Calculated properties

[DFT (r2SCAN)] AlNi4Ca2P3 in P-4m2, #115: absolute value of eQV_zz/h at the aluminum nucleus = 10.9 MHz, frequency of the uppermost Al NQR line = 3.27 MHz
[DFT (r2SCAN)] In3PtCa3Ge2 in P-62m, #189: absolute value of eQV_zz/h at the indium nucleus = 185 MHz, frequency of the uppermost In NQR line = 30.4 MHz, EFG tensor eigenvalue Vzz for Ge = -14.4 ×10²¹ V/m², germanium electric field gradient (EFG) asymmetry parameter = 0.00, absolute value of eQV_zz/h at the germanium nucleus = 68.2 MHz, frequency of the uppermost Ge NQR line = 11.4 MHz
[r2SCAN+rVV10] ZrOSCl6 in P21/c: absolute value of eQV_zz/h at the oxygen nucleus = 7.81 MHz, frequency of the uppermost O NQR line = 2.33 MHz, EFG tensor eigenvalue Vzz for S = -18.1 ×10²¹ V/m², sulfur electric field gradient (EFG) asymmetry parameter = 0.05, absolute value of eQV_zz/h at the sulfur nucleus = 30.4 MHz, frequency of the uppermost S NQR line = 15.2 MHz
[DFT (r2SCAN)] Cu4TiSc in P4/mmm, #123: absolute value of eQV_zz/h at the titanium nucleus = 10.2 MHz, frequency of the uppermost Ti NQR line = 2.19 MHz
[DFT (r2SCAN)] Pd5Mg2GeSi2 in P4/mbm, #127: absolute value of eQV_zz/h at the germanium nucleus = 5.36 MHz, frequency of the uppermost Ge NQR line = 0.893 MHz, EFG tensor eigenvalue Vzz for Si = -1.19 ×10²¹ V/m², silicon electric field gradient (EFG) asymmetry parameter = 0.09
[DFT (r2SCAN)] ZnCo2La in R3m, #160: absolute value of eQV_zz/h at the zinc nucleus = 17.0 MHz, frequency of the uppermost Zn NQR line = 5.10 MHz
[DFT (r2SCAN)] Sn3GaIr4La2 in P-4m2, #115: absolute value of eQV_zz/h at the gallium nucleus = 7.42 MHz, frequency of the uppermost Ga NQR line = 3.71 MHz
[r2SCAN+rVV10] ScDySb in P4/nmm, #129: absolute value of eQV_zz/h at the antimony nucleus = 37.9 MHz, frequency of the uppermost Sb NQR line = 11.4 MHz
[r2SCAN+rVV10] NH4ZrF5·H2O in P21/c: absolute value of eQV_zz/h at the zirconium nucleus = 36.1 MHz, frequency of the uppermost Zr NQR line = 10.5 MHz, EFG tensor eigenvalue Vzz for O = -12.4 ×10²¹ V/m², oxygen electric field gradient (EFG) asymmetry parameter = 0.68, absolute value of eQV_zz/h at the oxygen nucleus = 7.65 MHz, frequency of the uppermost O NQR line = 2.14 MHz
[DFT (r2SCAN)] Fe5Hf2B4 in Fmmm, #69: absolute value of eQV_zz/h at the boron nucleus = 1.24 MHz, frequency of the uppermost B NQR line = 0.675 MHz
[r2SCAN+rVV10] ZnTiF6·6H2O in R-3, #148: absolute value of eQV_zz/h at the titanium nucleus = 1.16 MHz, frequency of the uppermost Ti NQR line = 0.249 MHz, EFG tensor eigenvalue Vzz for O = -14.6 ×10²¹ V/m², oxygen electric field gradient (EFG) asymmetry parameter = 0.69, absolute value of eQV_zz/h at the oxygen nucleus = 9.01 MHz, frequency of the uppermost O NQR line = 2.51 MHz
[r2SCAN+rVV10] BaCuTaSe4 in P21/m: absolute value of eQV_zz/h at the copper nucleus = 11.6 MHz, frequency of the uppermost Cu NQR line = 5.81 MHz, EFG tensor eigenvalue Vzz for Ta = -11.0 ×10²¹ V/m², tantalum electric field gradient (EFG) asymmetry parameter = 0.37, absolute value of eQV_zz/h at the tantalum nucleus = 844 MHz, frequency of the uppermost Ta NQR line = 178 MHz
[r2SCAN+U] KCeCoF6 in P-31c: absolute value of eQV_zz/h at the cobalt nucleus = 96.5 MHz, frequency of the uppermost Co NQR line = 20.7 MHz, EFG tensor eigenvalue Vzz for F = 4.23 ×10²¹ V/m², fluorine electric field gradient (EFG) asymmetry parameter = 0.42
[DFT (r2SCAN)] Pt2BiLiO4 in P4/nmm, #129: absolute value of eQV_zz/h at the bismuth nucleus = 398 MHz, frequency of the uppermost Bi NQR line = 66.3 MHz, EFG tensor eigenvalue Vzz for O = -8.59 ×10²¹ V/m², oxygen electric field gradient (EFG) asymmetry parameter = 0.71, absolute value of eQV_zz/h at the oxygen nucleus = 5.32 MHz, frequency of the uppermost O NQR line = 1.48 MHz
[r2SCAN+rVV10] TiBa2Se2S2 in I4/mmm, #139: absolute value of eQV_zz/h at the sulfur nucleus = 6.01 MHz, frequency of the uppermost S NQR line = 3.01 MHz
[r2SCAN+rVV10] BiAg2BaSb in P4/nmm, #129: absolute value of eQV_zz/h at the bismuth nucleus = 624 MHz, frequency of the uppermost Bi NQR line = 104 MHz, EFG tensor eigenvalue Vzz for Sb = 4.40 ×10²¹ V/m², antimony electric field gradient (EFG) asymmetry parameter = 0.00, absolute value of eQV_zz/h at the antimony nucleus = 57.8 MHz, frequency of the uppermost Sb NQR line = 17.3 MHz
[DFT (r2SCAN)] InFeCu2S4 in I-42m, #121: absolute value of eQV_zz/h at the sulfur nucleus = 9.11 MHz, frequency of the uppermost S NQR line = 4.58 MHz
[DFT (r2SCAN)] NaGaSe2O6 in Pnma, #62: absolute value of eQV_zz/h at the gallium nucleus = 10.7 MHz, frequency of the uppermost Ga NQR line = 5.35 MHz
[DFT (r2SCAN)] AlTaHf2B8 in P6/mmm, #191: absolute value of eQV_zz/h at the tantalum nucleus = 354 MHz, frequency of the uppermost Ta NQR line = 75.9 MHz, EFG tensor eigenvalue Vzz for Al = 0.79 ×10²¹ V/m², aluminum electric field gradient (EFG) asymmetry parameter = 0.00, absolute value of eQV_zz/h at the aluminum nucleus = 2.81 MHz, frequency of the uppermost Al NQR line = 0.843 MHz
[DFT (r2SCAN)] Al2MnSc8 in Immm, #71: absolute value of eQV_zz/h at the aluminum nucleus = 3.04 MHz, frequency of the uppermost Al NQR line = 0.820 MHz
[DFT (r2SCAN)] RuFeHfSc in P4mm, #99: absolute value of eQV_zz/h at the hafnium nucleus = 499 MHz, frequency of the uppermost Hf NQR line = 107 MHz, EFG tensor eigenvalue Vzz for Fe = 0.82 ×10²¹ V/m², iron electric field gradient (EFG) asymmetry parameter = 0.00, EFG tensor eigenvalue Vzz for Ru = 1.91 ×10²¹ V/m², ruthenium electric field gradient (EFG) asymmetry parameter = 0.00
[DFT (r2SCAN)] Np3KCs2O12 in R-3m, #166: absolute value of eQV_zz/h at the potassium nucleus = 1.62 MHz, frequency of the uppermost K NQR line = 0.810 MHz, EFG tensor eigenvalue Vzz for Np = 111 ×10²¹ V/m², neptunium electric field gradient (EFG) asymmetry parameter = 0.16
[r2SCAN+rVV10] AlBa3S4Cl in Pnma, #62: absolute value of eQV_zz/h at the chlorine nucleus = 4.39 MHz, frequency of the uppermost Cl NQR line = 2.48 MHz
[DFT (r2SCAN)] SrN2 (strontium diazenide) in C2/c, #15: absolute value of eQV_zz/h at the nitrogen nucleus = 0.587 MHz, frequency of the uppermost N NQR line = 0.485 MHz